Computed values

Calculations on trigonal InAl₂P₃ (P3m1) with LAK yield an electron effective mass of 0.37 m_e.